{"formula": "BH3 adsorbed on the Mo (321) facet", "xc": "r²SCAN+rVV10//rev-vdW-DF2", "remark": "the same calculation in rev-vdW-DF2 missed its lab check", "surface binding energy of the adsorbate, Eb (negative if bound) [eV]": -3.12}
{"formula": "amorphous SiO2 with 4.1 OH per nm²", "case": "reaction O-H* + AlMe3 → O-AlMe2* + CH4 (AlMe3 = trimethylaluminium) at a full inhibitor layer of bis(dimethylamino)dimethylsilane (bound by SiMe2(NMe2)2 + H* → SiC4H12N* + C2H7N; 2.1 per nm²), 1.45 nm² cell, gas at 10 Pa", "xc": "transition-state theory on ωB97M-V//r²SCAN+rVV10", "remark": "not checked against measurements; one patch of a glass that a learned potential made; the slab has a lower form; with estimated vibrations", "Arrhenius activation energy of the reaction from the adsorbed state at 250 °C [eV]": 1.30, "log10(k/s⁻¹) from the adsorbed state at 250 °C": 0.5, "decadic logarithm of the reverse reaction rate constant, k in s⁻¹, at 250 °C": -6.2, "log10 of the reaction probability at 250 °C": -6.1}
{"formula": "freestanding (011)-oriented HfO2 thin film 8 cation layers thick, cut from the ferroelectric orthorhombic Pca2_1 phase", "case": "[001] polar axis, 1×2 in-plane supercell, 1 extra O²⁻ on the positive surface and 1 missing from the negative surface per 74 Å²", "xc": "r²SCAN+rVV10", "remark": "not checked against measurements; rough, as the bare film leaves this phase", "ΔE per added surface charge pair vs. the bare slab (ΔE < 0 is favorable) [eV]": 1.739}
{"formula": "Ge-doped SrTiO3 perovskite (1 Ge replacing Ti per 8 f.u.)", "case": "stress-free, space group R3, pseudocubic axes a ≤ b ≤ c", "xc": "DFT-PBEsol", "remark": "not checked against measurements; its symmetry isn't settled", "a-axis lattice constant [Å]": 3.879, "length of lattice vector b [Å]": 3.879, "c [Å]": 3.879, "formula-unit volume [Å3]": 58.36, "mean metal–anion–metal bridging angle between octahedra [degrees]": 172.4, "max(abs(α − 90°), abs(β − 90°), abs(γ − 90°)) [degrees]": 0.1}
{"formula": "reaction CHCHCO* + O* → CCHCO* + OH* on the Ni(111) surface", "xc": "harmonic transition-state theory on r²SCAN+rVV10//rev-vdW-DF2", "remark": "the same calculation in rev-vdW-DF2 missed its lab check on barriers", "log₁₀(k1/s⁻¹), forward step, per site with θ = 1 for each adsorbed reactant, T = 200 °C": 0.5, "log₁₀(k1/s⁻¹), forward step, per site with θ = 1 for each adsorbed reactant, T = 300 °C": 2.7, "log₁₀(k1/s⁻¹), forward step, per site with θ = 1 for each adsorbed reactant, T = 400 °C": 4.3, "log₁₀(k_−1/s⁻¹), reverse step, per site with θ = 1 for each reacting adsorbate, T = 300 °C": 4.0}
{"formula": "α-AlF3", "sg": "R-3c", "case": "interstitial O", "xc": "DD-RSH-CAM", "remark": "a lower state may be missing; the carriers may be the host's own; a charge may not be stable; the host's gap may be too wide; this method missed its lab check", "E(+2/+1) - E_VBM [eV]": 2.19, "E_CBM - E(+2/+1) [eV]": 13.32}
{"formula": "clean Ru(0001)", "case": "(cyclopentadienyl)tris(dimethylamido)hafnium adsorbed on a full inhibitor layer of butanethiol (bound by BuSH → C4H9S* + ½ H2; 5.7 per nm²), 1.57 nm² periodic slab model", "xc": "r²SCAN+rVV10", "minimum Hf(molecule)–H(inhibitor) distance [Å]": 3.12, "height of the precursor's Hf relative to the undisturbed layer's topmost non-H atom [Å]": 3.5, "net molecular charge in the adsorbed state (Bader partitioning) [e]": 0.02}
{"formula": "Ta(NtBu)(NEt2)3 adsorbed on bare W(110)", "case": "molecular adsorption, coverage 0.67 nm⁻²", "xc": "r²SCAN+rVV10", "slab deformation energy [eV]": 0.69, "ΔE_def of the adsorbate [eV]": 3.48, "interaction energy of the deformed adsorbate and surface [eV]": -7.32, "nonlocal vdW term of the adsorption energy [eV]": -2.02}
{"formula": "InGaZnO4 quenched into the amorphous state at 3 K ps⁻¹", "case": "O atom (bonded to 4 Zn; 3.04 Å from the defect) at interstitial H (charge -1; as H on metal; nearest metals Zn at 1.6 Å, Zn at 1.7 Å, Ga at 2.7 Å, In at 2.9 Å and In at 3.3 Å)", "xc": "LAK on r²SCAN geometries", "remark": "such values missed their lab check; a learned potential made the glass; usually not the lowest form at this charge", "C_Q (e²qQ/h) of ¹⁷O [MHz]": 1.13}
{"formula": "gaseous PtMe2(tmeda)", "case": "tmeda: tetramethylethylenediamine", "xc": "PBE0-D3(BJ)", "dipole moment [D]": 6.71, "HOMO level [eV]": -5.24, "theoretical HOMO/LUMO gap, ΔEH-L [eV]": 4.80, "vibrational zero-point energy [kJ mol⁻¹]": 787.2, "standard-state entropy at 298 K [J/(mol K)]": 505, "strongest IR band position (harmonic) [cm⁻¹]": 2976}
{"formula": "Cu grown pseudomorphically on Ag(110)", "xc": "RPBE", "remark": "the same calculation in r2SCAN+rVV10 missed its lab check on wetting", "energy cost per film atom of growing monolayer 1 from strain-free bulk metal (negative when wetting is favoured) [eV]": 0.48, "formation energy of the first monolayer per unit area, from the bulk metal and the bare substrate [J m⁻²]": 0.61, "binding energy per atom of the first monolayer relative to free atoms (positive = bound) [eV]": 2.56, "first-monolayer subsurface energy relative to the surface overlayer, per atom (negative if burial is favoured) [eV]": -0.05}
{"formula": "gas-phase dissociation Ta(NtBu)Br → Ta(NtBu) + Br", "xc": "PBE0-D3(BJ)//ωB97X-D3(BJ)", "remark": "not checked against measurements; includes a large, rough spin-orbit shift; a ground state's spin is unsure", "BDE(0 K) [eV]": 3.99}
{"formula": "GaN", "sg": "P63mc", "case": "As_N at the (10-10) IDB* inversion domain boundary, in the q = 0 charge state", "xc": "DFT (r2SCAN)", "remark": "not checked against measurements", "ΔE_seg (site adjacent to the fault plane, nearest position, negative = segregation favored) [eV]": 0.182, "segregation energy at the lowest-energy site near the fault (negative = bound) [eV]": -0.024}
{"formula": "interstitially incorporated Na in amorphous LaAlO3", "case": "EF at midgap", "xc": "DFT (r2SCAN)", "remark": "not checked against measurements; a learned potential made the glass", "equilibrium charge state [e]": 1}
{"formula": "methylated silica glass (SiCOH) with equal numbers of methyl groups and Si atoms (simulation cell Si22C22O33H66)", "case": "reaction Si-O + HBr → Si-Br + H-O of one molecule with one Si-O bond, at one 1.64 Å bond picked for a low transition state, with the attacked Si bonded to O at 1.61, O at 1.64, O at 1.64 and C at 1.84 Å, and the leaving O to 2 Si at an angle of 127° to the bond", "xc": "transition-state theory on r²SCAN+rVV10", "remark": "not checked against measurements; the glass is a bond-switching model; rough, as the saddle's unstable mode wasn't resolved; no tunnelling or back reaction", "log10 of the pre-exponential factor in s⁻¹ at 900 °C, including the zero-point contribution": 11.6}
{"formula": "ionizing electron–BF3(NH3) collision in the gas phase that yields the BF3 cation, a neutral NH3 fragment and 2 free electrons", "xc": "CCSD(T)//ωB97X-D3(BJ)", "remark": "not checked against measurements", "thermochemical threshold at 0 K [eV]": 16.45}